[r²SCAN] Ti4Mn2AlC5 in P63/mmc: bulk modulus = 211 GPa
[r²SCAN] LiCaSeI in P6₃mc, No. 186: bulk modulus = 26 GPa
[r2SCAN+U] MnTi₂O₆ in I4₁md, No. 109: bulk modulus = 235 GPa
[r²SCAN] diboron trisulfide (B₂S₃) in C2, No. 5: bulk modulus = 2 GPa
[r2SCAN+rVV10] MgPtTe in F-43m, No. 216: bulk modulus = 102 GPa
[r2SCAN+U+rVV10] Ni2Fe2O3(SeO3)2 in P321: bulk modulus = 62 GPa
[r2SCAN+rVV10] tellurium disulfide (TeS₂) in P-3m1, No. 164: bulk modulus = 32 GPa
[r2SCAN+rVV10] Zr₂SnSe₅ in Cm, No. 8: bulk modulus = 31 GPa
[r²SCAN] Mn2Nb20O17 in I4/mmm: bulk modulus = 219 GPa
[r2SCAN+rVV10] TlFeO3 in P63/mmc: bulk modulus = 174 GPa
[r2SCAN+U] nickel sulphate (NiSO₄) in Pnma, No. 62: bulk modulus = 92 GPa
[r²SCAN] LaPaB₈ in P4₂/mnm, No. 136: bulk modulus = 197 GPa
[r2SCAN+D4] Hf₂SeBr₂ in P6₃/mmc, No. 194: bulk modulus = 43 GPa
[r²SCAN] BiCu₃O₆ in Cmmm, No. 65: bulk modulus = 164 GPa
[r2SCAN+rVV10] MgCd2As2 in P42/nmc: bulk modulus = 51 GPa
[r2SCAN+U] Ni₃WO₆ in R3, No. 146: bulk modulus = 182 GPa
[r2SCAN+rVV10] Li₅InTe₄ in P-42m, No. 111: bulk modulus = 28 GPa
[r²SCAN] PaMn₂GaGe in I4mm, No. 107: bulk modulus = 89 GPa
[r²SCAN] L21 Ru₂MnGa: bulk modulus = 226 GPa
[r²SCAN] Ti₂Cr₂AlC₃ MAX phase: bulk modulus = 183 GPa
[r²SCAN] Ni4AlAs3 in P-6m2: bulk modulus = 149 GPa
[r2SCAN+U] Li₅Co₅Fe₂Al₂O₁₄ in P2/m, No. 10: bulk modulus = 158 GPa
[r²SCAN] Cr₂GeB in P6₃/mmc, No. 194: bulk modulus = 152 GPa
[r2SCAN+U] MgMo₄O₈ in C2, No. 5: bulk modulus = 111 GPa